First-principles data

Crystal  System  Functional  Remark  Preferred charge state for a Fermi level at the valence band top of amorphous ZrO₂ [e]  Stable charge state at the CBM of amorphous ZrO₂ [e]
interstitial H near the a-ZrO₂/a-Al₂O₃ interface  within amorphous ZrO₂, 1.9 Å off interface 2, attached to 1 O in charge state q = +1, to 2 Zr in charge state q = -1  TASK  one site in one model; shallow levels aren't counted  1  -1